DFT results

Calculations on GaAlAsP (space group I2₁2₁2₁) with HSE yield a calculated smallest direct gap of 2.21 eV, a calculated E_gap with SO coupling of 2.09 eV, a ρ of 3.88 g cm⁻³ and an energy above the convex hull of competing phases of 21 meV per atom. Calculations on Bi₂₄V₂O₄₁ (space group P222) with r²SCAN yield a volume per atom of 16.2 Å³ per atom. Calculations on 2H-NbSe2 (space group P63/mmc) with r²SCAN (remark: the magnetic order is undecided) yield a net spin moment of 0.30 μB/atom. With r2SCAN, with a whole hole, we obtain for KNiPO₄ (space group Pna2₁) a X-ray absorption cross section at the first maximum of the oxygen K edge in the full-core-hole approximation of 1.526 Mb, a position of the first O K-edge XANES peak (full core hole) of 536.46 eV, a first inflection point of the O K-edge with a full core hole of 531.2 eV and an energy of the strongest O K-edge peak (full core hole) of 536.5 eV.